compound, case, functional, remark, result
"methylated amorphous SiO2 (a model of SiOCH), with 2.8 Si-CH3 and 1.4 OH per nm²", "reaction O-H* + NiCp2 → O-Ni(C5H5)* + CpH (NiCp2 = bis(cyclopentadienyl)nickel), 1.45 nm² cell", optB88-vdW//r2SCAN+rVV10, r2SCAN+rVV10 missed its lab check on barriers; one patch of a glass that a learned potential made; the slab may have a lower form, barrier height measured from the adsorbed state 0.83 eV; ΔE‡ relative to the separated reactants 0.04 eV
bare Cu(111), "reaction C3H7O* → C3H7* + O* at a full inhibitor layer of isopropanol (bound by iPrOH → C3H7O* + ½ H2; 3.4 per nm²), 1.48 nm² cell", RPBE//r2SCAN+rVV10, r2SCAN+rVV10 missed its lab check on layers' densities and losses, activation barrier 1.84 eV